First-principles data

Q: What does r2SCAN+U+rVV10 give for Cs3Pb2CuCl9 (cesium lead copper chloride) (C2/m, no. 12)?
A: The volume is 31.0 Å³/atom.